Simulation summary

r2SCAN predicts that AlNi16La2 (space group R3m) has an E_f of -0.2 eV/atom.
r2SCAN predicts that Ta4ScC4 (space group I4/m) has an E_f of -0.8 eV/atom.
r2SCAN gives Al3Au2MgCa2 (space group Cm) an E_f of -0.6 eV/atom.
r2SCAN gives Cd2Hg (space group I4/mmm) an E_f of 0.0 eV/atom.
r2SCAN predicts that Ga5Zn6Ca3 (space group Pmmn) has an E_f of -0.4 eV/atom.
r²SCAN+rVV10 predicts that CuPbRbCl4 (space group P21/m) has an E_f of -1.5 eV/atom.
r2SCAN gives Ga2ZnMg4 (space group Cmcm) an E_f of -0.1 eV/atom.
r²SCAN+U gives V5Ti3MgO16 (space group P1) an E_f of -2.7 eV/atom.
r2SCAN gives ZnAuBaGe2 (space group I-4m2) an E_f of -0.5 eV/atom.
r2SCAN predicts that LuMnGe2 (space group Cmmm) has an E_f of -0.6 eV/atom.
r2SCAN predicts that Ba2CrN3 (space group Cmcm) has an E_f of -0.9 eV/atom.
r2SCAN predicts that Cu4Ni15Ge (space group P4/mmm) has an E_f of 0.0 eV/atom.
r2SCAN predicts that AgRb2F3 (space group C2/c) has an E_f of -2.3 eV/atom.
r2SCAN gives Ga6MgLa2 (space group P-3m1) an E_f of -0.6 eV/atom.
r2SCAN gives In4Au3Pd4 (space group Immm) an E_f of -0.4 eV/atom.
r2SCAN gives La11Au4Al9 (space group Cmmm) an E_f of -0.6 eV/atom.
r2SCAN predicts that Ag2Ba3N (space group C2/c) has an E_f of -0.3 eV/atom.
r2SCAN predicts that TiHf3 (space group Imm2) has an E_f of 0.0 eV/atom.
r2SCAN gives CuSr2Ba (space group Pnna) an E_f of 0.0 eV/atom.
r2SCAN predicts that Tl4Ra3O9 (space group R32) has an E_f of -1.5 eV/atom.
r²SCAN+rVV10 predicts that Fr2Se2 (space group Immm) has an E_f of -1.1 eV/atom.
r2SCAN gives Mg3Li2GeSi (space group R3m) an E_f of -0.3 eV/atom.
r2SCAN predicts that Al3Pt12W (space group P4/mmm) has an E_f of -0.6 eV/atom.
r2SCAN predicts that GaNbIr2 (space group I4/mmm) has an E_f of -0.6 eV/atom.
r2SCAN predicts that In2ScY (space group P4/mmm) has an E_f of -0.6 eV/atom.
r²SCAN+rVV10 predicts that RhLa4Te2Se (space group P2/m) has an E_f of -1.7 eV/atom.
r2SCAN gives Mn3Ni9Ga4 (space group Pm-3m) an E_f of -0.3 eV/atom.
r²SCAN+rVV10 gives Zn2AgNaCl6 (space group C2/c) an E_f of -1.4 eV/atom.
r2SCAN gives Sn2Pt2Sr (space group P21/m) an E_f of -0.9 eV/atom.
r²SCAN+rVV10 gives C32H30Si2 (space group P-1) an E_f of 0.0 eV/atom.
r2SCAN predicts that GaMn5V6 (space group Immm) has an E_f of -0.2 eV/atom.
r2SCAN gives Y4BaS6 (space group Cmcm) an E_f of -2.4 eV/atom.